Li3Sb (space group Fm-3m) | PBEsol+D3(BJ) | calculated band gap E_g: 0.71 eV [lab value: band gap = 1.25 eV (β)]
tetragonal VTiC2 (space group P-4m2) | PBEsol | calculated band gap E_g: 0.00 eV